First-principles data

According to DD-r2SCAN, an interstitial Ti atom in β-silicon nitride (total magnetic moment 1 μB for q = -1 and 0 μB for q = -2) (remark: one charge is never the lowest (negative U); a lower electronic state was found; such values missed their lab check) has an emission FWHM at 0 K for hole capture in charge state -2 of 0.63 eV. According to LDA, tetragonal HfO2 (P42/nmc) whose cation sites are 12.5% Y and 6.25% Ti and whose O sites are 3.12% vacant for charge compensation (stress-free, Hf26Y4Ti2O62 SQS supercell, one configuration) (remark: the same calculation in r2SCAN+rVV10 missed its lab check; the tetragonal cell is distorted, and is tetragonal only on average) has a mean static dielectric constant at fixed strain of 29.0, a lowest principal low-frequency permittivity at constant strain, electronic plus ionic of 26.1, an intermediate principal value of the clamped static dielectric tensor of 30.2 and a largest principal static relative permittivity ε^S of 30.7. According to PBEsol, Cr_Ru at the prismatic ⟨a⟩ edge dislocation in hexagonal ruthenium (P6_3/mmc, #194) (b = 1/3⟨11-20⟩, line direction [0001], slip plane (1-100), one defect per 8.5 Å of dislocation line) has a shortest bond length of Cr at the dislocation core of 2.46 Å, a Löwdin charge on Cr at the dislocation core of 0.35 e, a distance of the lowest-energy site from the dislocation core centre of 1.6 Å and an excess Voronoi volume of its most stable site in the clean dislocation core of -4.3 %. According to harmonic transition-state theory on r2SCAN+rVV10//rev-vdW-DF2, the surface step MoCl4* + SiI3* → MoCl3* + SiClI3* on the silicon-terminated (110) face of Mo3Si (remark: the same calculation in rev-vdW-DF2 missed its lab check on barriers) has a log10 of the forward rate constant in s⁻¹ at 200 °C, per site at unit coverages of 1.1, a log10 of the forward rate constant in s⁻¹ at 300 °C, per site at unit coverages of 3.2, a log10 of the forward rate constant in s⁻¹ at 400 °C, per site at unit coverages of 4.6 and a log₁₀(k_−1/s⁻¹), reverse step, per site with θ = 1 for each reacting adsorbate, T = 300 °C of 0.5. At the r2SCAN-D4//ωB97X-D3(BJ) level, the reactant complex of the gas-phase reaction Ru(tmm)(CO)2 + Si(CH3)(OSiH3)3 → Ru(Si(OSiH3)3)(CH3)(tmm)(CO)2 (singlet; second reactant: a molecular model of a methyl; surface modeled: a low-k organosilicate; tmm: trimethylenemethane) (remark: not checked against measurements) shows a H_rel (298 K, separated reactants as zero) of -129.8 kJ/mol. According to PBE0-D3(BJ), gaseous BiMe2(SMe) has a R(Bi-C), central atom-ligand of 2.250 Å, a R(Bi-S), central atom-ligand of 2.518 Å, an IAO charge on the central Bi of 0.74 e and a QTAIM charge on the central Bi of 1.01 e. According to PBEsol, orthorhombic PtLu2 (Pnma, #62) (after r2SCAN structural relaxation, unit cell with b < a < c) has an average carrier speed at the Fermi level of 2.67 ×10⁵ m/s. At the ωB97M-V//r2SCAN+rVV10 level, the reaction Mo(NtBu)2(NMe2)* + H2 → MoH(NtBu)(NHtBu)(NMe2)* on methylated amorphous SiO2 (a model of SiOCH), with 2.8 Si-CH3 and 1.4 OH per nm², carrying the product of O-H* + Mo(NtBu)2(NMe2)2 → O-Mo(NtBu)2(NMe2)* + HNMe2 (simulation cell cross-section 1.45 nm²) (remark: not checked against measurements; one patch of a glass that a learned potential made; the reference surface relaxed to a lower form; the slab may have a lower form) shows an Ea from the adsorbed state of 1.70 eV, an apparent barrier (transition state vs. separated reactants) of 1.61 eV and a reaction energy from the separated reactants to the adsorbed products of -0.22 eV. According to PBE0-D3(BJ)//ωB97X-D3(BJ), the reactant complex of the gas-phase abstraction Ru(cymene)(chd) + H → Ru(cyclo[C(C(CH3)2)CHCHC(CH3)CHCH])(chd) + H2 (doublet; chd: 1,3-cyclohexadiene, cymene: p-cymene) (remark: not checked against measurements) has a H_rel (298 K, separated reactants as zero) of -78.4 kJ/mol. At the B2GP-PLYP-D3(BJ)//ωB97X-D3(BJ) level, the gas-phase dissociative electron attachment e⁻ + AlH2(iPr) → AlH2⁻ + iPr (remark: not checked against measurements) shows a thermochemical onset at 0 K of 2.03 eV. According to r2SCAN+rVV10, ZB Al0.83Sc0.17N containing 4.17% indium (cation basis) (stress-free, Al38Sc8In2N48 SQS supercell, one configuration) (remark: not checked against measurements) has a unit-cell dimension a of 4.473 Å. At the ωB97M-V//PBE0-D3(BJ) level, the gas-phase reaction AlMe2(CH2SiMe3) → AlMe2 + CH2SiMe3 (remark: not checked against measurements) shows a bond dissociation enthalpy at 298 K of 364.1 kJ/mol, a reaction Gibbs energy, ΔrG, at T = 298 K and p = 1 bar of 308 kJ/mol, a reaction Gibbs energy, ΔrG, at T = 500 K and p = 1 bar of 268 kJ/mol and a reaction Gibbs energy, ΔrG, at T = 700 K and p = 1 bar of 229 kJ/mol.